With r²SCAN, we obtain for a (112̄0) slab of trigonal LaYO₃ (lanthanum yttrium oxide) (P3̄m1) (7.5 Å thick film) an electron affinity χ of 1.03 eV.
Calculations on rhombohedral ScGaZnO₄(112̄0) surface (R3m) (4.9 Å thick film) with HSE03 yield an electron affinity χ of 2.77 eV.
With GGA-PBEsol, we obtain for the (110) surface of zinc-blende HfC (F-43m) (3.6 Å film) an electron affinity χ of 3.18 eV.
Calculations on tetragonal YSc₂InN₄(100) surface (I4̄m2) (11.6 Å thick film) with PW91 yield an electron affinity χ of 2.50 eV.
With DFT-LDA, we obtain for a free-standing 2D crystal of trigonal GeSSe (P3m1) (1-layer-thick film) (remark: doubtful) an electron affinity χ of 5.71 eV.
Calculations on a thin (010)-oriented layer of Ta₂O₅ (tantalum pentoxide) (thickness ≈ 13 Å) with DFT-LDA yield an electron affinity χ of 5.09 eV.
With GGA-PBEsol, we obtain for the (010) surface of Si3GeSn2 (Imm2) (8.3 Å film, hydrogen-capped) an electron affinity χ of 3.76 eV.
Calculations on the (11-20) surface of MgHg4S5 (R3m) (8.4 Å film) with GGA-PBE yield an electron affinity χ of 4.72 eV.
Calculations on orthorhombic MgCdZnO₃(100) surface (Imm2) (8.3 Å thick film) with DFT-LDA yield an electron affinity χ of 4.91 eV.
Calculations on orthorhombic Si₂CGe(100) surface (Pmn2₁) (8.4 Å thick film) with GGA-PBEsol yield an electron affinity χ of 4.56 eV.
Calculations on a free-standing 2D crystal of monoclinic SnGeSb₄Te₈ (C2/m) (1-layer-thick film) with DFT-LDA yield an electron affinity χ of 4.46 eV.
With HSE, we obtain for rhombohedral Cd₂AsCl(112̄0) surface (R3m) (8.8 Å thick film) an electron affinity χ of 4.00 eV.
Calculations on the (010) surface of Na3AlGeSe (Ima2) (6.9 Å film) with PBEsol+D3(BJ) yield an electron affinity χ of 1.52 eV.
Calculations on monoclinic GeSi₃(100) surface (C2/m) (slab thickness 18.9 Å, H-passivated) with AM05 yield an electron affinity χ of 3.70 eV.
With GGA-PBEsol, we obtain for the (0001) surface of β-Ge3N4 (P63/m) (4.6 Å film) an electron affinity χ of 5.75 eV.
Calculations on a free-standing 2D crystal of Janus PtSSe (1-layer-thick film) with GGA-PBE (remark: doubtful) yield an electron affinity χ of 4.81 eV.
Calculations on a free-standing 2D crystal of rhombohedral bismuth selenide (R3̄m) (1-layer-thick film) with HSE yield an electron affinity χ of 4.87 eV.
With DFT-LDA, we obtain for monoclinic Ge₂BiSbTe₅(010) surface (Cm) (12.3 Å thick film) an electron affinity χ of 4.32 eV.
Calculations on a free-standing 2D crystal of rhombohedral Bi₂Te₂Se (R3̄m) (3 layers thick) with DFT-LDA yield an electron affinity χ of 4.86 eV.
Calculations on the (010) surface of Al2AsP (Pmc21) (20.4 Å film) with GGA-PBE yield an electron affinity χ of 3.96 eV.
Calculations on tetragonal Al₅PAs₄(100) surface (I4̄) (4.5 Å thick film) with DFT-LDA yield an electron affinity χ of 4.96 eV.
Calculations on a (101) slab of tetragonal Bi₂O₂Se (bismuth oxyselenide) (I4/mmm) (3.7 Å thick film) with r²SCAN yield an electron affinity χ of 3.32 eV.
With HSE, we obtain for monoclinic MgCdZn₂S₄(010) surface (Cm) (9.8 Å thick film) an electron affinity χ of 3.29 eV.
Calculations on a thin (110)-oriented layer of AlSb (aluminum antimonide) (thickness ≈ 13 Å) with GGA-PBE yield an electron affinity χ of 4.19 eV.
Calculations on a free-standing 2D crystal of Ga₂TeSe with DFT-LDA (remark: doubtful) yield an electron affinity χ of 3.85 eV.
Calculations on trigonal InGaP₂(112̄0) surface (P3m1) (8.1 Å thick film) with HSE06@PBE yield an electron affinity χ of 3.50 eV.
Calculations on the (110) surface of β-Ga2O3 (C2/m) (9.0 Å film) with HSE06@PBE yield an electron affinity χ of 4.76 eV. As measured, Ga2O3 (C2/m) has an electron affinity of 4 eV (approximate).
Calculations on a free-standing 2D crystal of 2H-tin disulfide (P3̄m1) (2 layers thick) with PBEsol+D3(BJ) yield an electron affinity χ of 5.29 eV. In experiments on SnS2 (P-3m1), the electron affinity is 4.24 eV.
Calculations on a free-standing 2D crystal of tetragonal CdTeMoO₆ (P4̄2₁m) (1-layer-thick film) with optB88-vdW yield an electron affinity χ of 5.04 eV.
Calculations on monoclinic Li₂MnO₂F(010) surface (Cc) (8.7 Å thick film) with LDA+U yield an electron affinity χ of 4.36 eV.
With DFT-LDA, we obtain for the (11-20) surface of HgZnTe2 (R3m) (11.3 Å film) an electron affinity χ of 4.58 eV.
Calculations on cubic boron phosphide(110) surface (9.5 Å thick film) with GGA-PBE yield an electron affinity χ of 5.09 eV.